Calculated properties

Formula & Space group & System & Method & Energy of formation [eV] \\
\hline
delafossite CuRhO2 & R-3m & neutral Cu vacancy, under +3% of biaxial strain in the (0001) plane, 28-atom cell, from the pure elements & DFT-PBEsol & 0.66 \\